Simulation summary

Formula	Case	Theory	Remark	Ground-state spin multiplicity
gaseous IrCp(NCMe)⁺	rearranged, cation of: (acetonitrile)(cyclopentadienyl)iridium	ωB97M-V//ωB97X-D3(BJ)	-	2
gaseous PtCp2⁺	cation of: bis(cyclopentadienyl)platinum	ωB97M-V//ωB97X-D3(BJ)	-	2
gaseous IrH4F2	-	ωB97M-V//ωB97X-D3(BJ)	a species has a lower, rearranged form	4
gaseous Co(SiCl3)Cl	-	ωB97M-V//ωB97X-D3(BJ)	a ground state's spin is unsure	4